tetragonal GaCu2BTe4 in I-4, No. 82, +0.5% [100] uniaxial strain
functional: SevenNet-l3i5+D3(BJ) (machine-learned potential)
volume: 24 Å³/atom